r2SCAN meta-GGA gives BaCo2In9 (P6/mmm) a formation energy of -0.20 eV per atom.